Task: estimate the optB88-vdW//rev-vdW-DF2 result for the step in which adsorbed CHCHCO and adsorbed O react to give adsorbed CCHCO and adsorbed OH on Ru(0001) (remark: not checked against measurements).
Answer: Δ_rE for separately adsorbed species 0.55 eV

Q: What does r2SCAN+rVV10//rev-vdW-DF2 give for CHNH* → HCN* + H* on Mo(111) (remark: not checked against measurements)?
A: The Δ_rE for separately adsorbed species is -0.80 eV.